Calculated properties

formula & space group & case & functional & result \\
\hline
cubic PdGa & Pm$\bar{3}$m & - & MS1 & DOS within ~0.2 eV of E$_{F}$ 0.333 states/eV per atom; average Fermi velocity 8.916 10⁵ m/s \\
orthorhombic LaCoIr & Imma & under an applied pressure of 5 GPa & DFT-LDA & DOS within ~0.2 eV of E$_{F}$ 0.994 states/eV per atom \\
D019 V$_{3}$Sn & - & under biaxial strain of -1.5% in the (0001) plane & MS2 & DOS within ~0.2 eV of E$_{F}$ 1.147 states/eV per atom \\
Au3Sn & Fm-3m & - & DFT-LDA & DOS within ~0.2 eV of E$_{F}$ 0.207 states/eV per atom \\
tetragonal Lu$_{4}$Pd$_{5}$In & P4/mmm & - & BLYP & DOS within ~0.2 eV of E$_{F}$ 0.551 states/eV per atom \\
Hf3InO & Cmcm & - & r²SCAN & DOS within ~0.2 eV of E$_{F}$ 0.425 states/eV per atom \\
B19 MoRh & - & uniaxial [100] strain of -1.2% & WC & DOS within ~0.2 eV of E$_{F}$ 0.812 states/eV per atom; average Fermi velocity 4.922 10⁵ m/s \\
trigonal Rh$_{2}$In$_{3}$ & P$\bar{3}$m1 & - & vdW-DF-cx & DOS within ~0.2 eV of E$_{F}$ 0.649 states/eV per atom \\
Au2Ag2Sn3 & Amm2 & - & GGA-PBEsol & DOS within ~0.2 eV of E$_{F}$ 0.363 states/eV per atom \\
Co3CuAl2 & Cm & - & GGA-PBEsol & DOS within ~0.2 eV of E$_{F}$ 0.780 states/eV per atom; spin polarisation near the Fermi level -36.95 %; maximum local spin moment 1.312 μB \\
tetragonal YCrPt$_{6}$ & P4/mmm & - & N12 & DOS within ~0.2 eV of E$_{F}$ 1.079 states/eV per atom; spin polarisation near the Fermi level 48.87 %; maximum local spin moment 2.517 μB \\
cubic BaCaTaNbO$_{6}$ & F$\bar{4}$3m & uniaxially strained by +3% along [001], zero transverse strain & r2SCAN+SOC & DOS within ~0.2 eV of E$_{F}$ 0.276 states/eV per atom; E(ε) − E(0) 12.22 meV per atom; longitudinal stress in uniaxial tension (+) or compression (−) 9.354 GPa \\
hexagonal AuPb & P6$_{3}$/mmc & - & WC+SOC & DOS within ~0.2 eV of E$_{F}$ 0.354 states/eV per atom; average Fermi velocity 10.47 10⁵ m/s \\
trigonal In$_{4}$NAs$_{3}$ & P3m1 & uniaxial [0001] strain of +3% & GGA-PBEsol & DOS within ~0.2 eV of E$_{F}$ 0.126 states/eV per atom; E(ε) − E(0) 6.552 meV per atom; longitudinal stress in uniaxial tension (+) or compression (−) 2.831 GPa \\
monoclinic InAlPSb & P2$_{1}$/m & - & HSE & DOS within ~0.2 eV of E$_{F}$ 0.218 states/eV per atom \\
orthorhombic SrCaPt$_{2}$Al$_{6}$ & Amm2 & - & r²SCAN & DOS within ~0.2 eV of E$_{F}$ 0.394 states/eV per atom \\